Calculated properties

With transition-state theory with Eckart tunneling on ωB97M-V//ωB97X-D3(BJ), we obtain for the gas-phase ligand exchange Ru(dmpd)2 + AlCl3 → Ru(dmpd)Cl + Al(dmpd)Cl2 (dmpd: 2,4-dimethylpentadienyl) (remark: not checked against measurements; in ωB97M-V at 300 °C it's limited by the products' separation, so only an upper bound; overstated, as the saddle lies below the reactants) a log10 of the per-collision reaction probability at 100 °C in the high-pressure limit of -16.8, a log10 of the per-collision reaction probability at 200 °C in the high-pressure limit of -12.8, a log10 of the per-collision reaction probability at 300 °C in the high-pressure limit of -10.2 and a log10 of the per-collision reaction probability at 400 °C in the high-pressure limit of -8.4.
With harmonic transition-state theory on optB88-vdW//rev-vdW-DF2, we obtain for the decomposition CH3C(C)NCCH2* → CH3CC* + CH2CN* on CuAl(001) in its η2 phase (Al/Cu-terminated, axes b < c < a) (remark: the same calculation in rev-vdW-DF2 missed its lab check on barriers) a log10 k_fwd (s⁻¹) at 200 °C of 1.1, a log10 k_fwd (s⁻¹) at 300 °C of 3.5, a log10 k_fwd (s⁻¹) at 400 °C of 5.1 and a log10 kb (s⁻¹ per site, unit coverages) at 300 °C of 0.5.
Calculations on a Si dangling bond (backed by two Si and one Ge, a centre of the Pb family) near the interface of SiO2/Si0.5Ge0.5(001) strained to Si (0.9 Å into the Si0.5Ge0.5 from interface 1, total charge 0, reaction: Si• + HCl → Si-Cl + H) with RPBE (remark: one path at one site in one model; a route with other bond changes is lower; the released atom ends up bonded, not free; the products have a lower arrangement; not checked against measurements) yield a reverse reaction barrier of 0.95 eV.
Calculations on the Sb–F complex (Sb_Si–F_i) in zinc-blende SiGe (an ordered alloy, charge 0, Cs symmetry, local vibrational mode: the 2nd highest of 5 found about its light atoms, mostly of atoms other than the defect's F) with r²SCAN (remark: the defect has a further local mode, which wasn't calculated) yield a harmonic frequency of 425 cm^-1, a harmonic mode frequency ω (64-site supercell, Brillouin zone sampled at one point) of 427 cm^-1 and a harmonic frequency with one ²⁸Si atom 1.84 Å from the defect's F replaced by ³⁰Si of 420 cm^-1.
Calculations on gaseous CrCp(CO)2(NO) (name: dicarbonyl(cyclopentadienyl)(nitrosyl)chromium) with G0W0@ωB97X-D3(BJ)//ωB97X-D3(BJ) (remark: not checked against measurements) yield a binding energy of occupied level 7 counted down from the HOMO, degenerate levels counted once of 14.3 eV, a binding energy of occupied level 8 counted down from the HOMO, degenerate levels counted once of 14.4 eV, a binding energy of occupied level 9 counted down from the HOMO, degenerate levels counted once of 15.3 eV, a binding energy of occupied level 10 counted down from the HOMO, degenerate levels counted once of 15.7 eV, a binding energy of occupied level 11 counted down from the HOMO, degenerate levels counted once of 16.6 eV and a binding energy of occupied level 12 counted down from the HOMO, degenerate levels counted once of 18.1 eV.
With r²SCAN, we obtain for Al at the Σ3 (111)[1-10] symmetric tilt grain boundary in bcc W (most stable site, one solute atom per 0.70 nm²) a shortest Al-W distance from the solute of 2.47 Å, a QTAIM charge of the Al solute of 1.53 e and an Al solute Voronoi volume of 15.7 Å³.
With r²SCAN+rVV10//rev-vdW-DF2, we obtain for RuCp2 adsorbed on Al/Ru-terminated RuAl(110) (remark: the same calculation in rev-vdW-DF2 missed its lab check; the slab's lower magnetic state isn't used) an adsorption energy ΔE_ads (exothermic negative) of -1.01 eV and a ΔEf (vs. Ru(s), CH4(g), H2(g)) of 12.33 eV.
With r²SCAN on HSE06 geometries, we obtain for a Ni substitutional on Ti (NiTi) in anatase TiO2 (charge -2, spin 1, about D2d symmetry, nucleus: Ti with 6 O at 1.83 to 2.00 Å, 3.74 Å from the atom with the most spin, mean of 4 alike) a site spin magnetisation (Voronoi-cell integration) of 0.018 electrons.